First-principles data

HSE06 (partly with r²SCAN force constants) + T-matrix and Boltzmann transport predicts that a substitutional Sc dopant (ScC) in cubic C in #227 (q = -1, defect density 1×10²⁰ cm⁻³, without phonon-carrier scattering) (remark: the same calculation in r2SCAN missed its lab check on dopants that give free carriers; may not be converged in the phonon mesh; from a small supercell, whose images affect the defect strongly) has a phonon thermal conductivity at 300 K with the defect's mass mismatch but unchanged force constants of 847 W/mK and a κL (300 K, defect IFC perturbation only) of 551 W/mK.